Calculated properties

We ran SevenNet-0 (machine-learned potential) on Cr substituting for Ge in Mn2CoGe (F-43m) (1 in 8) and found that its substitution energy is 0.88 eV.